DFT results

When orthorhombic CrInO4 (Cmcm) is calculated with r2SCAN+U, the bulk/shear modulus ratio is 2.02, the longitudinal elastic wave velocity (v_l) is 5.31 km/s, the transverse sound velocity is 2.90 km/s, the average sound velocity is 3.23 km/s, the θ_Debye is 408 K and the lower limit of lattice thermal conductivity is 1.1 W/(m K).